{"formula": "Ta5Se8", "sg": "C2/m", "xc": "r²SCAN+rVV10", "formation energy per atom [eV per atom]": -0.85}
{"formula": "Tl3InSe4", "sg": "I-42m", "case": "temperature: 600, bands: hse06, carriers: electrons, doping: 19", "xc": "phonons at Γ and the response to a field (r²SCAN+rVV10)", "total (electronic + ionic) dielectric constant passed to AMSET": 31.4, "effective PO phonon energy ħω_PO [meV]": 12}
{"formula": "Cs2S2O5", "sg": "P21/m", "xc": "r²SCAN+rVV10", "shear modulus G [GPa]": 13, "modulus of elasticity [GPa]": 33}
{"formula": "LiBa2ReN4", "sg": "P21/m", "xc": "r²SCAN with the gap of HSE06, with independent particles", "extinction coefficient k of the film at 193 nm": 1.04, "n (film, λ = 193 nm)": 2.28}
{"formula": "Li2PdAu", "sg": "Fm-3m", "xc": "r²SCAN", "r2SCAN resistivity of a square wire of width 8 nm at room temperature [μΩ·cm]": 14.8}
{"formula": "K4In4Ge19", "sg": "P-43n", "case": "temperature: 300", "xc": "Boltzmann equation in r²SCAN", "lattice thermal conductivity (κxx + κyy + κzz)/3 at room temperature (r2SCAN, BTE) [W/(m K)]": 2.77, "minimum principal component of κph(300 K) from the BTE at the r²SCAN level [W/(m K)]": 2.77, "κL anisotropy (max/min) at room temperature from the r²SCAN phonon BTE": 1.00, "mean fractional phonon linewidth ⟨Γ/ω⟩ at room temperature from r²SCAN [%]": 1.2, "Wigner coherence term as a fraction of the total lattice thermal conductivity at room temperature (r2SCAN, Boltzmann transport) [%]": 8.57}
{"formula": "Mo4C3", "sg": "C2/m", "xc": "DFT-LDA", "bulk modulus B0 [GPa]": 350}
{"formula": "double perovskite Cs2AgInF6", "xc": "r²SCAN", "shear modulus G [GPa]": 15, "modulus of elasticity [GPa]": 41}
{"formula": "CsFe4Se4", "sg": "Amm2", "xc": "r²SCAN", "volumetric mass density [g/cc]": 4.61, "E_hull (compound itself excluded from the hull) [meV atom⁻¹]": 19, "cohesive energy per atom [eV per atom]": 3.90}
{"formula": "InGa12AlN14", "sg": "Pmm2", "case": "temperature: 300, bands: hse06, carriers: holes, doping: 19", "xc": "strained cells' stresses (r²SCAN)", "P-wave modulus M as provided to AMSET [GPa]": 336}
{"formula": "Ti8Ir5Ag3Sn6As2", "sg": "I-43m", "xc": "HSEsol", "calculated VBM–CBM gap [eV]": 0.88}
{"formula": "(NO)(AsF6)", "sg": "R3", "xc": "r²SCAN+rVV10", "volumetric mass density [g/cc]": 3.18, "E_hull (compound itself excluded from the hull) [meV atom⁻¹]": 9, "cohesive energy per atom [eV per atom]": 3.58}
{"formula": "Co3GeSi5", "sg": "Imm2", "xc": "r²SCAN", "volume per atom [A^3/atom]": 12.8}
{"formula": "RaLa2ZnTe5", "sg": "I4/mcm", "case": "temperature: 900, bands: hse06, carriers: electrons, doping: 19", "xc": "AMSET without the carriers' screening of phonons (r²SCAN's bands fitted to HSE06's, with spin-orbit coupling)", "electron mobility at 900 K (AMSET) [cm²/(V s)]": 8, "second-best-axis μn at 900 K computed with AMSET [cm²/(V s)]": 11, "fraction of electron scattering due to polar phonons in the pure crystal at 900 K [%]": 98, "polar optical phonon scattering rate of electrons in the pure crystal at 900 K [per ps]": 399.9, "AMSET carrier mobility at an n-type doping level of 10¹⁹ cm⁻³ and T = 900 K [cm²/(V s)]": 8, "AMSET n-type conductivity at 900 K for n = 10¹⁹ cm⁻³ [S/cm]": 12}
{"formula": "Sr2AgSc2Ge2VO12", "sg": "I41/acd", "case": "temperature: 300", "xc": "Boltzmann equation in r²SCAN", "mean fractional phonon linewidth ⟨Γ/ω⟩ at room temperature from r²SCAN [%]": 2.8, "Wigner coherence term as a fraction of the total lattice thermal conductivity at room temperature (r2SCAN, Boltzmann transport) [%]": 41.90}
{"formula": "Al4GeO8", "sg": "C2/m", "xc": "r²SCAN", "shear modulus G [GPa]": 109, "modulus of elasticity [GPa]": 276}